Compound & Space group & System & Theory & Remark & Result & experimental value \\
\hline
PdBaGe(001) surface & No. 198 & 6.7-Å-thick slab & DFT (PBEsol) & - & computed E$_{g}$ 0.00 eV & - \\
Pd$_{3}$Mn$_{2}$ & No. 139 & - & r²SCAN+rVV10 & not the ground state & average DOS within approximately ±0.2 eV of the Fermi level 0.349 states/eV per atom; DOS spin polarization near E$_{F}$ -34.10 %; largest atomic spin magnetic moment 4.196 μ_B & Pd3Mn2 (phase not stated): ordered moment = 4.3 μB (for Mn, neutron diffraction) \\
ZnCd$_{4}$Mg$_{3}$O$_{8}$ & No. 25 & neutral Mg monovacancy (V$_\text{Mg}$) (site 2 of 2), supercell size: 32 atoms & AM05 & doubtful: the moment doesn't fit the electron count, so bands are partly filled on this k-mesh & total magnetization of the cell 1.733 μ_B; largest atomic spin magnetic moment 0.219 μ_B & - \\
BiSn$_{2}$Pd$_{9}$ & No. 123 & - & AM05 & - & average DOS within approximately ±0.4 eV of the Fermi level 0.359 states/eV per atom & - \\
Pd2Co2Ni2Si3 & Amm2 & - & SOGGA & - & average DOS within approximately ±0.4 eV of the Fermi level 0.771 states/eV per atom & - \\
PtZrGe & No. 62 & - & HSEsol & - & average DOS within approximately ±0.4 eV of the Fermi level 0.145 states/eV per atom & - \\
ordered Sn$_{0.375}$Ge$_{0.625}$ & No. 25 & substitutional Bi on the Sn site (Bi$_\text{Sn}$) (site 1 of 3), 1 of 12 replaced & DFT (PBEsol) & - & average DOS within approximately ±0.4 eV of the Fermi level 0.186 states/eV per atom & - \\
Pt$_{8}$Mn & No. 139 & neutral antisite Mn on the Pt sublattice (Mn$_\text{Pt}$) (next to 1 Mn and 11 Pt), in the platinum-rich limit, using a cell of 27 atoms & DFT (PBEsol) & - & defect formation enthalpy ΔH$_{f}$ 0.62 eV & - \\
Cd5S3Te2 & Cm & Sb substituting for Te, 1 in 6 & HSE06 hybrid DFT & doubtful: a missing or small moment may come from starting with too little spin, or none & computed largest energy gap near the Fermi level 0.432 eV; computed gap between the highest occupied and lowest unoccupied levels 0.000 eV; total magnetization of the cell 0.000 μ_B; largest atomic spin magnetic moment 0.000 μ_B & CdS0.6Te0.4 (alloy): optical gap = 1.54 eV (film, direct allowed transition, Tauc plot) \\
GaTaO$_{4}$ (gallium tantalate) & No. 30 & neutral Ga monovacancy (V$_\text{Ga}$), 24-atom supercell, elemental reference states & AM05 & doubtful: it includes the strain energy of another functional's geometry & defect formation enthalpy ΔH$_{f}$ 9.25 eV & - \\
VTiNb$_{2}$S$_{2}$O$_{6}$ & No. 38 & - & HSE06 hybrid DFT & - & computed E$_{g}$ 0.00 eV & - \\
TiCu2 & Fd-3m & Ta substituting for Ti, 1 in 8 & HSE06 hybrid DFT & - & substitutional energy 0.79 eV & - \\
Sr3Mg2Au3Sn & Amm2 & - & r2SCAN meta-GGA & - & formation energy per atom -0.68 eV atom⁻¹ & - \\
CoNi2Al2 & I4/mmm & (001) surface, 7.2 Å film & DFT-LDA & - & work function Φ 5.10 eV & - \\
AlAuSc & No. 190 & - & DFT (PBEsol) & - & average DOS within approximately ±0.4 eV of the Fermi level 0.461 states/eV per atom & - \\
Al$_{4}$NiIr$_{2}$Ru(110) surface & No. 99 & 8.4-Å-thick slab & HSE06 hybrid DFT & - & average DOS within approximately ±0.2 eV of the Fermi level 0.321 states/eV per atom & - \\